- AgAu₄Ni [P4/mmm, tetragonal]: LDA (remark: doubtful: it includes the strain energy of another functional's geometry) formation energy from the elements 0.0 eV per atom
- Co₃ZrSi₂ [C2/m, monoclinic], neutral vacant Si site (Va_Si) (7-fold site), 36-site supercell: r²SCAN (remark: doubtful) spin polarisation in the vicinity of the Fermi level -5.43 %, total magnetization of the cell 3.868 Bohr magnetons, largest single-site spin moment (m_max) 1.457 Bohr magnetons
- AlSb [F-43m], Pb substituting for Al, 1 in 27: r²SCAN+rVV10 (remark: doubtful) total magnetization of the cell 0.250 Bohr magnetons, largest single-site spin moment (m_max) 0.021 Bohr magnetons
- In2Ga2N3As [P3m1], (11-20) surface, 7.1 Å film: SevenNet-0 (machine-learned potential) surface energy 0.5 J/m^2
- Ru₇Zr₄Si₆ [Im3̄m, cubic], neutral antisite Si on the Ru sublattice (Si_Ru) (12-fold site), 34-site supercell: N12 density of states within about 0.4 eV of the Fermi energy 0.535 states/eV per atom
- FePdNi6 [P-6m2]: HSE06 (remark: doubtful: the run may have ended in a false, metastable or unconverged electronic or spin state) density of states within about 0.4 eV of the Fermi energy 0.369 states/eV per atom, spin polarisation in the vicinity of the Fermi level -49.89 %
- OsKOCl₄ [C2/m, monoclinic]: rVV10 (remark: doubtful) largest single-site spin moment (m_max) 0.402 Bohr magnetons
- Fe5Co [P4/mmm], Cu substituting for Co, 1 in 4: PBEsol+DMFT largest lasting magnetic moment of any d shell in the paramagnetic regime 1.977 Bohr magnetons, maximum short-time (τ = 0) d-shell moment 2.437 Bohr magnetons
- Sr₂Cs₂AsSb [P4mm, tetragonal], neutral antisite Sr on the Cs sublattice (Sr_Cs) (14-fold site), 24-atom host supercell, chemical potentials taken from the elemental phases: mBEEF (remark: doubtful: it includes the strain energy of another functional's geometry) E_f 1.2 eV
- Bi₆AuPd(112̄0) [R3̄, rhombohedral], 10.5 Å thick: r²SCAN avg. NN distance r_NN 2.784 Å, slab thickness d between the centres of the outermost atoms 10.03 Å, minimum atomic pair distance r_min 2.706 Å
- Ta2NbMoB4 [Amm2], neutral B vacancy (site 1 of 3), 24-atom cell: r²SCAN+SOC density of states within about 0.4 eV of the Fermi energy 0.256 states/eV per atom
- MgHgZn2Te4 [I-4], Ga substituting for Hg, 1 in 4: HSE06 (remark: doubtful) calculated largest gap near E_F 1.070 eV, total magnetization of the cell 0.500 Bohr magnetons, largest single-site spin moment (m_max) 0.137 Bohr magnetons
- GaNiCoTi [F4̄3m, cubic]: GGA-PBEsol (remark: without LO-TO splitting) highest Γ-point phonon frequency 263 cm⁻¹
- WAs₂ [C2/m, monoclinic], Sn-for-W substitution (Sn_W), 8.33% Sn-doped: MS-PBEl density of states within about 0.4 eV of the Fermi energy 0.416 states/eV per atom
- VCu₃Se₃S [R3m, rhombohedral]: HSE06 calculated E_gap 1.9 eV
- Rh₂PbSnBa₂Ge₄ [Amm2, orthorhombic]: BEEF-vdW formation energy from the elements -0.5 eV per atom
- CrAg8 [I4/mmm], (001) surface, 8.1 Å film: HSE06 calculated E_gap 0.0 eV
- Al2SnTe [I-42d]: GGA-PBEsol C33 67.84 GPa, C44 29.23 GPa, highest Γ-point phonon frequency of the simulation cell 333.6 cm⁻¹, Hill-averaged Poisson ratio 0.282, longitudinal acoustic velocity (polycrystalline average) 4.286 km/s, polycrystalline shear wave velocity 2.360 km/s
- NiTaSi [R3̄m, rhombohedral]: r²SCAN volume per atom 15 Å^3/atom
- Sc5Si2Te2, (001) film, about 11 Å thick (on the ordered crystal's own axes), with La for the outermost Sc: HSE06 density of states within about 0.2 eV of the Fermi energy 0.608 states/eV per atom
- Hg₂GeTe₄ [Fmm2, orthorhombic]: HSE06 (remark: doubtful: a label or description may not fit the structure that was computed) lattice constant a 9.186 Å, lattice parameter b 9.190 Å
- MoWSiGe₃(010) [Cm, monoclinic], 6.5 Å thick: HSE06 work function Φ 4.9 eV
- BiAlSe [P2₁/m, monoclinic]: optB88-vdW (remark: doubtful: it includes the strain energy of another functional's geometry) formation energy from the elements -0.5 eV per atom
- Ir₆MnTi₅ [Immm, orthorhombic], Zr-for-Ti substitution (Zr_Ti) (next to 8 Ir), 1/10 substitution: HSE06 density of states within about 0.4 eV of the Fermi energy 0.348 states/eV per atom, spin polarisation in the vicinity of the Fermi level 0.41 %, total magnetization of the cell 6.882 Bohr magnetons, largest single-site spin moment (m_max) 4.152 Bohr magnetons